Crystal	Symmetry	Functional	Remark	Formation energy referenced to the P63/mmc phases of AuSn and NiSn [meV per atom]
Sn6Au5Ni	R-3, No. 148	r²SCAN+rVV10	doubtful	10.22